DFT results

crystal, symmetry, theory, result
actinium copper technetium oxide (Ac2CuTcO6), P-1, r²SCAN, average volume per atom 13.2 Å³ per atom
GdO4H5, Pmn21, "the learned potential PET-OMATPES, at its own relaxed structure and not DFT's", MLIP equilibrium volume V_0 8.03 Å³ per atom; formation energy of the structure optimised solely with a machine-learnt potential -1.737 eV/atom; energy relative to competing phases after MLIP-only relaxation 13 meV/atom